formula	symmetry	functional	result
Ca2CuPt3Sn4	P-4m2, no. 115	r²SCAN	imaginary part of the dielectric constant due to interband transitions at 3 eV 6.6; imaginary part of the dielectric constant due to interband transitions at 5 eV 7.1
Cl2H2MnNiO2	P3m1, no. 156	r2SCAN+U+rVV10	m_h (∥ ab) 5.0 m0
Al3CuY2	P63/mmc, no. 194	r²SCAN	avg. Bader vol. (Y) 16.8 Å3; avg. Bader vol. (Cu) 21.2 Å3; avg. Bader vol. (Al) 20.2 Å3
Ni4P4Zr5	I4/m, no. 87	r²SCAN	worst-axis resistivity scaling figure of merit ρ_0 × λ 22.8 ×10⁻¹⁶ Ω m²
BrCaSe	C2/m, no. 12	r2SCAN+rVV10	avg. Bader vol. (Ca) 13.5 Å3; avg. Bader vol. (Se) 33.3 Å3; avg. Bader vol. (Br) 34.5 Å3
MnPd2Zn	Pmmm, no. 47	r²SCAN	avg. Bader vol. (Mn) 11.1 Å3; avg. Bader vol. (Pd) 17.4 Å3; avg. Bader vol. (Zn) 11.6 Å3
K2CdZr3S8	R3m	r2SCAN+rVV10	avg. Bader vol. (K) 22.4 Å3; avg. Bader vol. (Cd) 16.2 Å3; avg. Bader vol. (Zr) 12.4 Å3; avg. Bader vol. (S) 31.5 Å3
As2Ba6NS	P21/c, no. 14	r2SCAN+rVV10	electron occupation of the 2p subshell per nitrogen atom 4.8; E_F-referenced center of mass of the occupied N 2p partial DOS -1.85 eV; electron occupation of the 3p subshell per sulfur atom 5.3; E_F-referenced center of mass of the occupied S 3p partial DOS -3.68 eV
C4H4N8O2	P21/c	r2SCAN+rVV10	calculated VBM–CBM gap 2.37 eV
Fe4Sb12Yb	Im-3, no. 204	r²SCAN	total magnetic moment per atom 0.00 μ_B/atom
Ca2Ga3Pt4Zr	P-4m2, no. 115	r²SCAN	electron occupation of the 4d subshell per zirconium atom 3.0; E_F-referenced center of mass of the occupied Zr 4d partial DOS -2.80 eV; electron occupation of the 5d subshell per platinum atom 9.0; E_F-referenced center of mass of the occupied Pt 5d partial DOS -3.78 eV; electron occupation of the 4s subshell per gallium atom 1.3; E_F-referenced center of mass of the occupied Ga 4s partial DOS -6.96 eV
Al2Ba2Zn15	R-3m, no. 166	r²SCAN	Ba 5d contribution to N(E_F) in states per eV per Ba atom 0.48; Zn 3d contribution to N(E_F) in states per eV per Zn atom 0.005; Al 3p contribution to N(E_F) in states per eV per Al atom 0.19
K3Na3CrBr8	C2/m	r2SCAN+U+rVV10	average net Bader charge per K atom 0.83 e; average net Bader charge per Na atom 0.88 e; average net Bader charge per Cr atom 1.29 e; average net Bader charge per Br atom -0.80 e
HfSe4Ta	C2/m, no. 12	r2SCAN+rVV10	lightness in the CIE L*a*b* color space 68; CIELAB red-green coordinate a* 1; b* (CIELAB color) 12; CIE 1976 a,b chroma 12
WRh6Zn5	Cmmm	r²SCAN	formation energy from the elements -0.45 eV/atom
AmLiSe2	R-3m, no. 166	r²SCAN	g(E_F) 0.64 per eV per atom